Calculated properties

optB88-vdW//rev-vdW-DF2 run on Al(N(CH₃)₂)3* + TiBr₄* → Al(N(CH₃)₂)3Br* + TiBr₃* on the Al-terminated Al₃Ti(110) surface (remark: the same calculation in rev-vdW-DF2 missed its lab check; the program warned about an electronic state) finished: activation barrier from the separately adsorbed reactants = 1.03 eV
optB88-vdW//rev-vdW-DF2 run on the reaction hfac* + HCOOH* → Hhfac* + HCOO* on Cu(111), Hhfac: hexafluoroacetylacetone (enol), hfac: hexafluoroacetylacetonate (remark: the same calculation in rev-vdW-DF2 missed its lab check) finished: activation barrier from the separately adsorbed reactants = 0.08 eV
r2SCAN+rVV10//rev-vdW-DF2 run on reaction RhCp(CO)2* + O* → Rh(CO)2* + cyclo[CH(O)CHCHCHCH]* on Rh(111) (remark: the same calculation in rev-vdW-DF2 missed its lab check; only an estimate, as no saddle converged; the slab's lower magnetic state isn't used) finished: activation barrier from the separately adsorbed reactants = 1.91 eV
RPBE//rev-vdW-DF2 run on surface reaction Al(CH₃)₂(ads) + NiCl₂(ads) → Al(CH₃)₂Cl(ads) + NiCl(ads) on Al/Ni-terminated NiAl(110) (remark: the saddle is only one stage's, and another may be higher; DFT didn't follow the whole path) finished: activation barrier from the separately adsorbed reactants = 0.60 eV